First-principles data

MnC6O6N2H6S2F6 (space group P-1) by r2SCAN+U+rVV10 -> mh* along a 1.9 m_0